Simulation summary

A substitutional nitrogen impurity at the oxygen site in cubic Y₂O₃ (charge +3, spin 1, about C1 symmetry, nucleus: Y with 6 O at 2.13 to 2.63 Å, 3.39 Å from the atom with the most spin) was studied in r2SCAN on HSE06 geometries (remark: this charge is never the stable one; the isotropic part lacks core polarization), where its A_iso(⁸⁹Y) equals -2.65 MHz and its Y-89 axial HFCC b (A∥ = a_iso + 2b) equals -0.60 MHz.